With r²SCAN+rVV10, we obtain for MnRuBr$_{6}$ (C2/m) (-0.8% (010) biaxial strain) a net magnetization of 0.84 μB per atom.